Calculated properties

formula, symmetry, functional, result
GaCr2Se4, Fd-3m, r²SCAN, absorption cross section per unit volume of a small sphere in water from 400 to 700 nm 9.5 μm²/μm³; absorption cross section per unit volume of a small sphere in water from 700 to 1350 nm 8.8 μm²/μm³
thallium barium manganese bromide (Tl2BaMnBr6), P2_1/c, r2SCAN+U+rVV10, mean Bader basin volume V_Bader of Tl 31.8 Å3; mean Bader basin volume V_Bader of Ba 27.7 Å3; mean Bader basin volume V_Bader of Mn 12.3 Å3; mean Bader basin volume V_Bader of Br 38.4 Å3
C32H28F6N8O4Zn, P-1, HSE, calculated energy band gap 5.25 eV
Ti2IrPdGa2, P-6m2, r²SCAN, net spin moment 0.00 μ_B/atom
CaLa2Cr2Ti2O12, C2, r2SCAN+U, rate of change of the band gap with pressure 0.4 meV/GPa; calculated band gap volume deformation potential -0.07 eV; d ln M/d ln V 0.54; bulk modulus −V(∂P/∂V) 193 GPa
Rh2Pt6Zn intermetallic, C2/m, r²SCAN, ρλ product along the least favorable axis 12.8 ×10⁻¹⁶ Ω m²; degree of transport spin polarisation 14 %
La3Pt4Zn7 intermetallic, C2/m, r²SCAN, ρλ product along the least favorable axis 28.4 ×10⁻¹⁶ Ω m²
TiTeSe, P2/m, r2SCAN+rVV10, mean Bader basin volume V_Bader of Ti 10.2 Å3; mean Bader basin volume V_Bader of Te 35.1 Å3; mean Bader basin volume V_Bader of Se 29.2 Å3
cesium silver tin chloride (CsAg2SnCl8), P-1, r2SCAN+rVV10 shifted to the HSE06 gap, "n(589 nm) at 14° from the b axis 0.69; n (λ = 589 nm, E at 30° to c) 1.83; n(589 nm) at 27° from the a axis 1.86"
RbRhS2, R-3m, r2SCAN shifted to the HSE06 gap, refractive index for 589 nm light polarised normal to the c axis 3.48; real part of the refractive index for E ∥ c at 589 nm 2.68
Sc4RhAg3 intermetallic, P4/mmm, r²SCAN, atomic volume 19.0 Å^3/atom
antiperovskite Ti3InN, -, r²SCAN, ε_2 at 3 eV excluding the intraband (Drude) term 15; ε_2 at 5 eV excluding the intraband (Drude) term 7.8
Sc4MgCu2Au, R-3m, r²SCAN, ε_1 at 633 nm -1.5; ε_2 at 633 nm 12
Cs3PuO4(OH)2·H2O, P2_1/c, r²SCAN, formation energy -1.82 eV/atom
sodium plutonium tin sulfide (Na3Pu3SnS8), R-3m, r²SCAN, atomic volume 24.8 Å^3/atom
C4H16CaCl2N8O4, P2_1/c, r2SCAN+rVV10, mean Bader basin volume V_Bader of Ca 12.2 Å3; mean Bader basin volume V_Bader of C 3.9 Å3; mean Bader basin volume V_Bader of O 16.5 Å3; mean Bader basin volume V_Bader of N 16.7 Å3; mean Bader basin volume V_Bader of H 3.1 Å3; mean Bader basin volume V_Bader of Cl 34.5 Å3
YFeIr intermetallic, Imma, r²SCAN, ε_1 at 633 nm 1.8; ε_2 at 633 nm 22
La4PtSn8 intermetallic, Pmm2, r²SCAN, first-neighbor distance r(Pt–Sn) 2.62 Å; smallest tin–tin separation d_min 2.90 Å; first-neighbor distance r(La–Sn) 3.32 Å
yttrium titanium molybdenum oxide (Y2TiMoO8), I-4, r²SCAN, conduction-band effective mass 3.60 m_e
potassium cobalt hydride (K3CoH6), Pnma, r²SCAN, formation energy -0.30 eV/atom
YZrZn17 intermetallic, R3m, r²SCAN, C11 193 GPa; C12 63.4 GPa; C13 53.0 GPa; C33 202 GPa; C44 66.7 GPa; C14 -1.4 GPa
Ni2PtSb6, P-31m, r²SCAN, unscreened Drude plasma energy 3.18 eV; minimum unscreened plasma energy over polarizations 2.48 eV; lowest plasmon excitation energy 16.45 eV; absorptance averaged over the solar spectrum in the opaque limit 37 %; VLT (10 nm film) 9 %; width of the energy range where the principal components of Re ε differ in sign 0.00 eV
C18H30Ag6N4O18S2, P-1, r2SCAN+rVV10, N 2p electron count per atom (filled states) 4.0; N 2p-band center vs. VBM (occupied states) -6.09 eV; H 1s electron count per atom (filled states) 0.5; H 1s-band center vs. VBM (occupied states) -6.81 eV; S 3p electron count per atom (filled states) 1.3; S 3p-band center vs. VBM (occupied states) -7.50 eV
FeB-type YbAg, -, r²SCAN, Yb 5d partial density of states at the Fermi level per eV per Yb atom 0.58; Yb 4f partial density of states at the Fermi level per eV per Yb atom 0.71; Ag 4d partial density of states at the Fermi level per eV per Ag atom 0.030